## trigonal BaTlAs (11-20) in No. 156, 11.5 Å film
r2SCAN results
surface energy: 0.47 J/m²

## cubic MnRh2Ga (110) in No. 225, 10.6 Å film
r2SCAN results
surface energy: 1.96 J/m²